First-principles data

Crystal & Functional & Remark & ΔE$_{diss}$(0 K) [eV] \\
\hline
gas-phase dissociation SiCpCl2⁻ → SiCl2⁻ + Cp & ωB97M-V//ωB97X-D3(BJ) & not checked against measurements & 2.77 \\